Cd3Zn2Te5 [I-4m2] | LDA | average electron effective mass: 0.05 m0
CsYRuH₆ (cesium yttrium ruthenium hydride) [F4̄3m] | revTPSS (remark: doubtful) | average electron effective mass: 1.56 m0
LiCd₂GaTe₄ (lithium cadmium gallium telluride) [I4̄2m] | r2SCAN | average electron effective mass: 0.16 m0
ScBiAl₂O₆ (scandium bismuth aluminum oxide) [R3] | PBEsol | average electron effective mass: 0.59 m0
Sc₂S₂O₆ClF [Pm] | PBEsol (remark: doubtful) | average electron effective mass: 1.87 m0
Na₃ScO₃ (sodium scandium oxide) [Pm3̄m] | OFR2 | average electron effective mass: 0.40 m0
Cs₂Ag₂HfSe₄ (cesium silver hafnium selenide) [C222] | r2SCAN | average electron effective mass: 0.35 m0
LiSbS2 [Pnma] | BEEF-vdW | average electron effective mass: 0.48 m0
SrCd4Se2S3 [Immm] | PBEsol (remark: doubtful: the gap is so narrow that the bands may be inverted) | average electron effective mass: 0.35 m0
PbSi₅C₆ [P31m] | r2SCAN (remark: doubtful) | average electron effective mass: 0.79 m0
Mg₂CdZnTe₃Se [Pmm2] | PBEsol | average electron effective mass: 0.13 m0
SrSiN2 [I-42d] | GLLB-SC (remark: doubtful) | average electron effective mass: 1.08 m0